First-principles data

rhombohedral BiNbLi2O6 (R3, no. 146), substitutional Zr on the Bi site, 1 out of 4; r2SCAN (remark: doubtful); net spin moment of the cell: 1 μB
hexagonal Al2ScN3 (P6_3mc, no. 186), neutral Sc self-interstitial, supercell of 48 atoms; r2SCAN; net spin moment of the cell: 1 μB
monoclinic Zn2CdO3 (Cm, no. 8), substitutional Mn on the Zn site (site 4 of 4), 12.5% Mn substitution; PBEsol (remark: doubtful: the moment doesn't fit the electron count, so bands are partly filled on this k-mesh); net spin moment of the cell: 4.778 μB; largest spin moment on one atom: 3.607 μB
trigonal NaS (P31m, no. 157), neutral Na self-interstitial, supercell of 36 atoms; PBEsol (remark: doubtful); net spin moment of the cell: 0.003 μB; largest spin moment on one atom: 0.000 μB
orthorhombic Sn2GeSiO8 (Cmmm, no. 65), substitutional Bi on the Sn site, 1 out of 4; PBEsol+D3(BJ) (remark: doubtful); net spin moment of the cell: 0.098 μB; largest spin moment on one atom: 0.020 μB
orthorhombic MnRb2S2 (Ibam, no. 72), substitutional Cu on the Mn site, 1 out of 6; PW91 (remark: not the ground state); net spin moment of the cell: 24 μB; largest spin moment on one atom: 4.341 μB
trigonal Sn2SSe3 (P-3m1, no. 164), substitutional Nb on the Sn site (next to 6 Se), 8.33% Nb substitution; HSE03 (remark: doubtful); net spin moment of the cell: 0.500 μB; largest spin moment on one atom: 0.303 μB
monoclinic AlGa2As3 (Cm, no. 8), neutral vacant As site (next to 1 Al and 3 Ga), supercell of 30 atoms; PBE (remark: doubtful: the moment doesn't fit the electron count, so bands are partly filled on this k-mesh); net spin moment of the cell: 0.744 μB; largest spin moment on one atom: 0.089 μB